Calculations on Co2Pt2PdNi (P4mm) (+1.5% biaxial strain in the (001) plane, other dimensions held) with DFT (r2SCAN) yield a mean density of states in a window of roughly ±0.2 eV centred on E_F of 0.960 states/eV per atom, a spin polarization around the Fermi energy of -70.79 % and a maximum spin magnetic moment on a single atom of 2.245 μB.
With DFT (LDA), we obtain for Zr6CrAs2 (P-62m, no. 189) (at 15 GPa) a mean density of states in a window of roughly ±0.2 eV centred on E_F of 0.738 states/eV per atom.
Calculations on PdPt5 (C2/m, no. 12) (uniaxially strained by -1.5% along [010]) with DFT-PBEsol yield a mean density of states in a window of roughly ±0.2 eV centred on E_F of 1.752 states/eV per atom, an E(ε) − E(0) of 2.587 meV atom⁻¹ and a uniaxial stress (tension positive) of -4.043 GPa.
Calculations on NiAuAgIn2 (P3m1, no. 156) (uniaxially strained by -3% along [11-20]) with LAK yield a mean density of states in a window of roughly ±0.2 eV centred on E_F of 0.441 states/eV per atom.